Computed values

We ran r2SCAN+rVV10 on perrhenyl fluoride (No. 13) and found that its E_above_hull is 0.0 meV/atom, its cohesive energy of the solid is 5.35 eV atom⁻¹, its ρ_calc is 6.22 g/cm³ and its DFT+SOC formation energy is -1.846 eV atom⁻¹.